Simulation summary

Calculations on Hg3I3P (Pm, No. 6) with r2SCAN+rVV10 yield an electron effective mass along b of 0.087 m₀, a me* at 9° from c of 0.18 m₀ and an electron effective mass at 9° from the normal to the bc plane of 0.37 m₀.
With r²SCAN, we obtain for BaO6PtU (P-31c, No. 163) a conduction-band effective mass parallel to the ab plane of 48 m₀.
Calculations on CaCrO7P2 (P-1, No. 2) with r2SCAN+U yield an electron effective mass along b of 1.6 m₀.
Calculations on Cl4HgPb2 (C2/m, No. 12) with r2SCAN+rVV10 yield an electron effective mass at 19° from the normal to the bc plane of 0.17 m₀, a me* at 19° from c of 0.52 m₀ and an electron effective mass along b of 0.56 m₀.
Calculations on C10H19N2O4P (P21) with r2SCAN+rVV10 yield an electron effective mass along b of 10 m₀.
Calculations on C10H10Cu3N4O12 (P21/c, No. 14) with r2SCAN+rVV10 yield an electron effective mass along b of 11 m₀, an electron effective mass along a of 15 m₀ and a conduction-band effective mass normal to the (001) plane of 21 m₀.
With r2SCAN+rVV10, we obtain for C10H10B2N4 (P21/m, No. 11) an electron effective mass along b of 3.1 m₀, an effective electron mass at 14° to the ab-plane normal of 6.8 m₀ and an electron effective mass along a direction 14° from [100] of 38 m₀.
Calculations on AsBiCs4Na2 (P-6m2, No. 187) with r2SCAN+rVV10 yield a conduction-band effective mass parallel to the ab plane of 0.15 m₀ and a me*[001] of 0.23 m₀.
With r2SCAN+U, we obtain for Ba4HfMn3O12 (R-3m, No. 166) a conduction-band effective mass parallel to the ab plane of 26 m₀.
With r²SCAN, we obtain for ordered Sr0.5Ca0.5Ga2O4 (Imm2, No. 44) a me*[001] of 0.35 m₀, an electron effective mass along b of 0.35 m₀ and an electron effective mass along a of 0.42 m₀.
Calculations on CoF6Pd (R-3, No. 148) with r2SCAN+U yield a conduction-band effective mass parallel to the ab plane of 5.3 m₀ and a me*[001] of 2.5 m₀.
Calculations on C8H8EuNO9 (P-1, No. 2) with r2SCAN+rVV10 yield an electron effective mass at 18° from the normal to the ac plane of 34 m₀.